Calculated properties

We ran PBEsol on Ti$_{5}$NbC$_{6}$ (C2/m) and found that its mean atomic volume is 10.1 Å^3/atom.
When BiInTlLaSe$_{4}$ (P2/m) is calculated with SOGGA11, the mean atomic volume is 29.6 Å^3/atom.
We ran PBEsol on Ag$_{7}$CuRh (Imm2) and found that its mean atomic volume is 15.7 Å^3/atom.
When ZrCd$_{2}$O$_{4}$ (P4$_{3}$22) is calculated with PBEsol, the mean atomic volume is 14.2 Å^3/atom.
We ran rVV10 on Nb$_{2}$PtSe$_{6}$ (C2/m) and found that its mean atomic volume is 22.9 Å^3/atom.
When Pt8TeSe7 (R3m) is calculated with r2SCAN+D3(BJ), the mean atomic volume is 20.0 Å^3/atom.
We ran r2SCAN on BiNi$_{4}$Zr$_{3}$AsSb$_{2}$ (I222) and found that its mean atomic volume is 19.8 Å^3/atom.
We ran MS-PBEl on Zr$_{3}$ScS (Pm$\bar{3}$m) and found that its mean atomic volume is 23.2 Å^3/atom.